amorphous Al2O3 bearing 7.2 OH groups per square nanometer, surface Al atom (bonded to 5 O, and to O of the adsorbate; 1.9 Å below the adsorbate-free surface's top heavy atom) beside intact adsorbed acetic acid, coverage 0.90 × 10¹⁴ cm⁻² by PBEsol ΔSCF on r2SCAN+rVV10 geometries (remark: one small patch, and a learned potential made the glass; the surface is metastable, as it has a lower form) => core-level Al 2p3/2 binding-energy shift (relative to the substrate's own line) 0.67 eV